GeI4Sn, 2D sheet by MACE-MPA-0 (machine-learned potential) → E_f -0.59 eV per atom